| formula | symmetry | system | functional | remark | result |
|---|---|---|---|---|---|
| trigonal Cu4Ca3Sr | P3m1 | +1% [1-100] uniaxial strain | PBEsol | - | volume 26.8 Å³ per atom |
| bismuth-IV | Cmce | (010)-plane biaxial strain: -0.75% | mBEEF | - | density of states within about 0.2 eV of the Fermi level 0.520 states/eV per atom |
| trigonal CsGeBiBr6 | P312 | - | r2SCAN | without LO-TO splitting | top optical phonon 173 cm⁻¹ |
| PbBiSbB2O7 | R3 | on the lattice of BaBiSbB2O7 | r2SCAN | - | calculated band gap 2.49 eV |
| hexagonal Al3Co6Y2B | P-6m2 | using the Y2Ir6Al3B cell parameters | HSE06 | - | net moment 0.74 μB per atom |
| HfBi2Sb | Cmc21 | - | PBEsol | - | energy of formation -0.19 eV per atom |
| monoclinic In2CoPd6 | C2/m | - | PBEsol | - | volume 15.3 Å³ per atom |
| rhombohedral Zn3BeTeS3 | R3m | - | LDA+U | - | volume 18.7 Å³ per atom |